Simulation summary

## Se-substituted 3C-SiC (F-43m, 1.56% of the C sublattice, dopant concentration 7.6×10²⁰ cm⁻³), periodic dopants in charge state q = 0, undoped lattice parameters from r2SCAN, w/o SOC
LAK on r²SCAN geometries results
remark: the same calculation in HSE06 missed its lab check; the Fermi level is uncertain
EF relative to the VB edge: 2.491 eV

## A-lanthanum oxide, defect pair of F incorporated on the O sublattice and N incorporated on the O sublattice, charge -1, spin 1/2, on the O site with 6 La at a mean 2.73 Å and the O site with 4 La at a mean 2.39 Å, about Cs symmetry, nucleus: N with 4 La at 2.30 to 2.40 Å, part of the defect, 4.63 Å from the atom with the most spin
HSE results
remark: this charge is never the stable one; the defect's images may have set the spin's place
p-orbital spin population in the atom's PAW sphere: 0.019 electrons